Calculated properties

When an O atom (bonded to 3 In at 2.12 to 2.17 Å) in amorphous In2O3 (a-In2O3) (no defects, quench #6) is calculated with LAK on r2SCAN geometries (remark: such values missed their lab check; a learned potential made the glass), the oxygen-17 quadrupolar coupling C_Q is 4.65 MHz.
We ran r2SCAN+rVV10 on one triplet O2 molecule in amorphous TiSi2O6 (at one cell's lowest site, centred 3.2 Å from the nearest atom of the undisturbed glass, closest contact O to Ti 2.95 Å, at rest) (remark: a learned potential made the glass; bonds of the glass change; the search can miss sites where the gas takes an electron or reacts) and found that its harmonic vibrational frequency of the guest's highest mode with the glass atoms frozen is 1630 cm⁻¹, its 2nd highest guest harmonic frequency in the frozen-host approximation is 110 cm⁻¹, its ω_harm of the guest (3rd highest mode, fixed host) is 80 cm⁻¹, its harmonic wavenumber ν̃ of the 4th highest guest mode in a rigid glass matrix is 60 cm⁻¹, its harmonic wavenumber ν̃ of the 5th highest guest mode in a rigid glass matrix is 40 cm⁻¹ and its harmonic wavenumber ν̃ of the 6th highest guest mode in a rigid glass matrix is 30 cm⁻¹.
When an added Mg atom in a-MoN (largest-void insertion with ionic relaxation, mean of the per-site values) is calculated with PBEsol on r2SCAN geometries (remark: the same calculation in r2SCAN missed its lab check; a learned potential made the glass; the glass settled further at some sites; single hops understate the barrier to diffusion), the lowest barrier for a single hop is 1.58 eV and the E_sol(TS) of the lowest-barrier hop, ref. bulk Mg is 0.56 eV.
We ran PBEsol on HSE06 geometries on W on Hf's site in HfO2 (Pca21) (charge -2, spin 1, about C1 symmetry, nucleus: O with 3 Hf at 2.12 to 2.24 Å and 1 W at 2.20 Å, 2.2 Å from the atom with the most spin) (remark: this charge is never the stable one; the electron may be partly the host's own) and found that its ¹⁷O isotropic hyperfine coupling constant is -4.29 MHz, its ¹⁷O anisotropic HFCC A_aniso (A∥ = A_iso + 2A_aniso) is 2.28 MHz, its quadrupolar coupling constant χ of oxygen-17 is 1.38 MHz and its ∫(ρ↑ − ρ↓) dV over the atom's Voronoi cell is 0.079 electrons.
When the dissociation of adsorbed HCHO into adsorbed CH2 and O on Ir(111) at an EtCp precoverage of 1.9 nm⁻² (lateral cell area: 1.61 nm²) is calculated with r2SCAN+rVV10//rev-vdW-DF2 (remark: the same calculation in rev-vdW-DF2 missed its lab check on clean surfaces' barriers; an adsorbed state may be short-lived), the reverse barrier height, Eb,rev, from products at infinite separation on the surface is 1.20 eV.
When the band of the symmetric stretch of H bonded to Mo and Si (mixed with the antisymmetric stretch of H bonded to Mo and Si; 2 modes per cell) at the reacting site before the step SiH3* → SiH2* + H* (earlier: SiH4 dissociates at its bond to H) on clean Mo(110) (A_cell = 1.1 nm²) is calculated with rev-vdW-DF2 (remark: not checked against measurements), the infrared intensity I⊥ (per cell, field perpendicular to the surface plane) is 21 km/mol.
We ran r²SCAN on an interstitial Rh solute atom in amorphous Si:H with c_H = 10 at.% (in the +1 charge state, mean over the most stable site of each cell) (remark: a learned potential made the glass) and found that its total magnetic moment is 0.0 Bohr magnetons.
We ran ωB97M-V/SMD//B3LYP-D4 on the second transition state of water attack on the SiO2 model cluster Si(OSiH3)(OH)2-OSiH3 in aqueous solution (Si–O cleavage pathway) (6 further explicit waters, in pure water, associative path; at this point: H transfer) and found that its Si–O(leaving group) Wiberg bond index is 0.41, its IAO net charge q(Si) of the central atom is 1.87 e and its IAO partial charge of the leaving oxygen atom is -0.90 e.
We ran r2SCAN+rVV10 on the reaction GeH3SiH3(g) + H* → GeH3* + SiH4(g) (exchange with a surface group; the molecule's Ge atom gives one of its own H atoms to the leaving group, and takes the surface's) at a surface Si atom on Si(110) with hydrogen termination (lateral cell size 1.25 nm²) (remark: not checked against measurements; the saddle covers only part of the step) and found that its energy barrier relative to the adsorbed reactants is 1.45 eV, its saddle-point energy relative to the reactant asymptote is 1.22 eV, its reverse barrier from the adsorbed products is 1.58 eV and its overall activation energy (maximum energy increase from any state to any later state, including desorption) is 1.45 eV.
We ran r²SCAN on a S-for-As substitution complexed with a Ga monovacancy in CuAu-I ordered InGaAs2 (alternating In and Ga (001) planes (real alloy largely random), charge state -2) (remark: such values missed their lab check, which had only other elements; one k-point can split like atoms by about 0.3 eV) and found that its defect-induced change in the 2p binding energy of one gallium atom 5.3 Å from the center of the defect (initial-state model, relative to the perfect crystal) is -0.64 eV.
We ran GGA-PBEsol on P diffusion along the coincidence interface of Rh(111) with O-terminated α-quartz SiO2(0001) (matched at 13:4 surface cells, rotated by 13.9°, SiO2 strained by -1.5% and -1.5%) (remark: the same calculation in r2SCAN missed its lab check; an idealized interface; metastable, as the host can rebuild around the defect) and found that its activation energy for diffusion along [-101] (including any defect formation energy) is 1.83 eV, its activation energy for diffusion along [1-21] (including any defect formation energy) is 1.83 eV, its activation energy in the easiest direction minus the bulk value is -0.70 eV and its activation enthalpy of s·δ·Dgb relative to volume diffusion, lowest-energy direction is -2.11 eV.
We ran r2SCAN+rVV10 on the band of the C-H stretch of CH3 bonded to three Ru (one mode per cell) at the reacting site after the step AlMe2(OiPr) → AlMe(OiPr)* + Me* on bare Ru(0001) (1.0 nm² cell) (remark: such values missed their lab check in r2SCAN+rVV10; the product may have lower forms) and found that its harmonic frequency ω is 2836 cm⁻¹, its Morse estimate of the anharmonic vibrational wave number is 2693 cm⁻¹ and its harmonic freq. (deuterated, H → D) is 2086 cm⁻¹.